Computed values

Within r2SCAN+U, Ba4UTi3O12 (I4/mmm) is found to have a largest on-site spin moment (sphere-integrated) of 0.88 Bohr magnetons. K4SiS4 (P42/nmc) was studied in r2SCAN+rVV10, where its m_e* (DOS) equals 0.41 m₀, its CB effective density of states at room temperature equals 6.5e+18 cm^-3, its E_CB2 − E_CB1 equals 0.12 eV, its effective hole mass equals 6.8 m₀, its hole DOS mass m_dh equals 6.8 m₀ and its N_v at room temperature equals 4.5e+20 cm^-3.